compound; symmetry; system; functional; remark; result
SrTaNO2; Ima2; -4.5% biaxial strain in the (001) plane; HSE06; -; volume 12.7 Å³/atom
AlPdNi2; P4/mmm, no. 123; -; SevenNet-0 (machine-learned potential); -; bulk modulus 158 GPa
TaRbCs2OF5; I4mm, no. 107; -; r2SCAN; -; volume 20.8 Å³/atom
infinite-layer YNiO2; P4/mmm; -; MACE-MPA-0 (machine-learned potential); -; "elastic constant C44 37.43 GPa; Poisson's ratio (Hill average) 0.308; longitudinal speed of sound in a polycrystal 6.562 km/s; transverse speed of sound in a polycrystal 3.453 km/s; elastic Debye temperature 502.7 K"
C10H4F3NO2S; P21/c, no. 14; under an applied pressure of 2 GPa; HSE06+D3(BJ); -; calculated band gap 3.76 eV
AlNaTe2; I-42d, no. 122; -; r2SCAN; -; bulk modulus 24 GPa
AlAg2; Pmmn, no. 59; (001) biaxial strain, ε = -1%; PET-OMat-S (machine-learned potential); -; "energy relative to the unstrained cell 1.145 meV/atom; mean in-plane stress, positive in tension -1.059 GPa"
AlCuW; Imma, no. 74; -; MACE-MPA-0 (machine-learned potential); -; bulk modulus 216 GPa
KGaOTe; Pmm2; -; r2SCAN; -; volume 25.7 Å³/atom
GaNaGeO4; I-4, no. 82; -; RPA@r2SCAN; doubtful: it includes the strain energy of another functional's geometry; energy of formation -2.04 eV/atom
RuPd5; C2/m; +0.8% uniaxial strain along [100]; PBEsol; -; volume 14.3 Å³/atom
Al2WNb3B2; P3m1, no. 156; -; MS-B86bl; -; energy of formation -0.38 eV/atom
GaCuZr; P63/mmc, no. 194; -; RPA@r2SCAN; -; energy of formation -0.47 eV/atom
AlCo2Si; Fm-3m, no. 225; ISPIN = 1; RPA@PBEsol; doubtful: it includes the strain energy of another functional's geometry; energy relative to the ferromagnetic start 55.73 meV per Co atom
Sn5Ge2Pb3; R3m, no. 160; -; r2SCAN; -; "density 6.490 g/cm³; mean distance to the nearest neighbour 2.790 Å; lattice constant a 4.601 Å; lattice constant c 56.95 Å; mean distance from the Pb site to its 4 nearest neighbours 2.887 Å"
Al2Ba3O6; I4/mmm, no. 139; -; HSE06; -; calculated smallest direct gap 3.070 eV